{"compound": "near-interface V_O in a HfO₂/SiO₂/Si(001) heterostructure", "system": "2.6 Å into the amorphous SiO2 from interface 1, the upper (001) face of Si against SiO2, total charge 0, reaction: among the atoms of Si-Si + HF, a step that breaks F-H and forms Hf-O, O-Hf, Si-H and Si-F", "method": "HSE06", "remark": "one path at one site in one model; the reactants have a lower arrangement; not checked against measurements", "IS energy referenced to the separated reactants, neutral site and gas-phase HF [eV]": 0.47}
{"compound": "gas-phase reaction CrO2(OiPr)2 → CrO2H(OiPr) + Me2CO", "method": "transition-state theory on r2SCAN-D4//PBE0-D3(BJ)", "remark": "not checked against measurements", "log10 of the high-pressure-limit unimolecular rate constant k∞ in s⁻¹ at 200 °C": -8.3, "log10 of the high-pressure-limit unimolecular rate constant k∞ in s⁻¹ at 300 °C": -4.4, "log10 of the high-pressure-limit unimolecular rate constant k∞ in s⁻¹ at 400 °C": -1.7}
{"compound": "the aqueous cleavage of the Ge-Ge bond of Ge(GeH3)(OH)2-GeH3 (a cluster model of germanium) by H3PO4", "system": "3 further explicit waters, etchant at 1 mol/L, associative path", "method": "ωB97M-V/SMD//B3LYP-D4", "remark": "this method missed its lab check; ωB97M-V's barriers for Ge and SiGe are far above those from measured etch rates", "largest free energy barrier at 25 °C measured from the reactants or any preceding minimum [kJ/mol]": 143.1, "log10 of the pseudo-first-order Eyring rate constant per bond in s⁻¹ at 25 °C and 1 mol/L etchant": -12.3, "log_10 of the second-order transition-state theory rate constant per bond in M⁻¹ s⁻¹ (25 °C, dilute limit)": -12.3}
{"compound": "low-density amorphous InGaZnO₄ (5.53 g/cm³)", "system": "O atom (bonded to 2 In and 1 Ga; 3.34 Å from the defect) at interstitial H (charge -1; as a hydroxyl; nearest metals Ga at 2.4 Å, Zn at 2.5 Å, Ga at 2.7 Å, In at 2.9 Å and Zn at 3.0 Å)", "method": "LAK on r2SCAN geometries", "remark": "such values missed their lab check; a learned potential made the glass; metals trap two of the electrons, and in HSE06 such forms are almost never as stable as charge +1; includes a lasting rearrangement of the glass", "C_Q (e²qQ/h) of ¹⁷O [MHz]": 4.26}
{"compound": "a free-standing (100) film of 7 cation layers cut from rock salt (Fm-3m) MgO", "system": "3×3 cell, bare", "method": "PBEsol on r2SCAN+rVV10 geometries", "remark": "not checked against measurements", "surface formation energy (mean of both faces) [J/m^2]": 1.0, "energy relative to the bulk rock salt (Fm-3m) phase [meV per cation]": 155.9, "abs(E_vac(top face) − E_vac(bottom face)) [eV]": 0.00}
{"compound": "clean Ru(0001) surface", "system": "(1,3-cyclohexadiene)(p-cymene)ruthenium adsorbed on a full inhibitor layer of butanethiol (bound by BuSH → C4H9S* + ½ H2; 5.7 per nm²), 1.57 nm² supercell, gas pressure 10 Pa", "method": "transition-state theory on rev-vdW-DF2//r2SCAN+rVV10", "remark": "not checked against measurements; with estimated vibrations", "log10 of the equilibrium fractional coverage by the intact molecule at 250 °C, ignoring reactions": -10.3}
{"compound": "wurtzite AlN with Zn on 8.33% of the cation sites and O on 8.33% of the anion sites", "system": "stress-free, Al₄₄Zn₄N₄₄O₄ SQS supercell, one configuration", "method": "r2SCAN+rVV10", "clamped static relative permittivity perpendicular to the c axis": 7.91, "εzz (static, z ∥ c) at constant strain": 9.28}
{"compound": "beta-gallia", "system": "diffusion of the Sn_Ga-V_Ga complex, path: the lowest for long-range travel along one line, charge -2", "method": "HSE06", "remark": "depends on the cell's size; not checked against measurements", "migration energy [eV]": 2.91, "volume of migration, defined as +∂Em/∂p [Å³]": 3.6, "slope of migration energy vs. tensile biaxial strain in the (001) plane [meV/%]": 44, "change in migration barrier per unit tensile strain, uniaxial stress along [100] [meV/%]": 83}